{"formula": "Mg3Al4C4S", "sg": "R-3m", "xc": "r2SCAN", "E_form [eV per atom]": -0.41}
{"formula": "chalcopyrite copper aluminum sulfide", "sg": "I-42d", "case": "wavelength: 355, thickness: 2000, diameter: 80, bias: 5, gap: HSE06, bands: semilocal", "xc": "HSE06, without spin-orbit coupling", "calculated absorber energy bandgap (E_g) in the photodiode [eV]": 3.16}
{"formula": "Ta2B2As", "sg": "R-3m", "xc": "vdW-DF3-opt2", "volumetric mass density [g cm⁻³]": 12.32, "energy relative to competing phases [meV/atom]": 168, "density of states at the Fermi energy [per eV per atom]": 0.34}
{"formula": "IrPTe", "sg": "Pca21", "case": "temperature: 300", "xc": "r2SCAN", "phonon thermal conductivity κ_ph in the direction where it is highest, from the Boltzmann equation with r2SCAN at room temperature [W/m·K]": 34.70, "isotope-pure κ_ph at room temperature, averaged over directions (BTE, r2SCAN) [W/m·K]": 35.10, "4ph share of heat-carrying phonon scattering at room temperature in r2SCAN [%]": 5, "phonon mean free path at which the normalized cumulative κ_L reaches 0.5 (BTE with r2SCAN, T = 300 K) [nm]": 137.1, "lattice thermal conductivity along the a axis at room temperature from the Boltzmann transport equation with r2SCAN [W/m·K]": 32.50, "BTE-calculated b-direction phonon thermal conductivity κ_ph at room temperature in r2SCAN [W/m·K]": 28.51}